First-principles data

Crystal & Functional & Breaking Hf-N bond distance at the TS [angstrom] & abs(ν$_{imag}$) at the TS, rigid slab [cm^-1] & net QTAIM charge on the adsorbate in the transition state [e] & Zero-point energy correction to the forward activation energy [eV] \\
\hline
reaction Hf(HN(CH3)2)(N(CH3)2)N* → Hf(N(CH3)2)N* + HN(CH3)2* on Hf/N-terminated HfN(100) & rev-vdW-DF2 & 2.61 & 126 & -0.65 & -0.01 \\